DFT results

Na5HfNb3O12 [P3] by r2SCAN -> calculated density 4.87 g/cc, energy relative to the most stable decomposition products 59 meV per atom, cohesive energy (E_coh) 5.82 eV/atom
RbAu5 [P6/mmm] by r2SCAN -> calculated density 13.49 g/cc, energy relative to the most stable decomposition products -43 meV per atom, cohesive energy (E_coh) 3.19 eV/atom, DOS(EF) 0.22 per eV per atom
LiMoN2H3 [P-6m2] by vdW-DF3-opt2 -> calculated density 3.50 g/cc, energy relative to the most stable decomposition products 50 meV per atom
KAuS2 [C2/m] by r²SCAN+rVV10 -> calculated density 4.60 g/cc, energy relative to the most stable decomposition products 62 meV per atom, cohesive energy (E_coh) 3.35 eV/atom
lithium hexafluorogermanate [P-31m] by r2SCAN -> calculated density 3.85 g/cc, cohesive energy (E_coh) 4.32 eV/atom
LiMoSiAs [P4/nmm] by r2SCAN -> calculated density 5.89 g/cc, energy relative to the most stable decomposition products 150 meV per atom, cohesive energy (E_coh) 4.08 eV/atom, DOS(EF) 0.25 per eV per atom
KCu3S2 [C2/m] by r2SCAN -> calculated density 4.50 g/cc, cohesive energy (E_coh) 3.66 eV/atom; vs measured: density = 4.46 g/cm³ (CsAg3S2 type, X-ray density, X-ray diffraction)
ordered Sn0.2Ge0.8Te [R3m] by r²SCAN+rVV10 -> calculated density 6.20 g/cc, energy relative to the most stable decomposition products 28 meV per atom, cohesive energy (E_coh) 3.31 eV/atom
NaAlSi3O8 [P-4] by r2SCAN -> calculated density 2.41 g/cc, energy relative to the most stable decomposition products 33 meV per atom, cohesive energy (E_coh) 6.17 eV/atom; vs measured: NaAlSi3O8 (low albite, P-1): density = 2.63 g/cm³
lead(II) oxide [P213] by r²SCAN+rVV10 -> calculated density 9.76 g/cc, cohesive energy (E_coh) 4.19 eV/atom; vs measured: PbO (phase not stated): density = 9.53 g/cm³ (specific gravity; yellow lead oxide, sold as litharge), cohesive energy = 661.5 kJ/mol (298 K)
Li6CuSi2 [R-3m] by r2SCAN -> calculated density 1.86 g/cc, energy relative to the most stable decomposition products 57 meV per atom, cohesive energy (E_coh) 2.73 eV/atom, DOS(EF) 0.23 per eV per atom
dipotassium sodium hexafluoroaluminate [Fm-3m] by r²SCAN+rVV10 -> calculated density 3.10 g/cc, energy relative to the most stable decomposition products -51 meV per atom, cohesive energy (E_coh) 4.72 eV/atom; vs measured: density = 2.99 g/cm³ (elpasolite, given as specific gravity)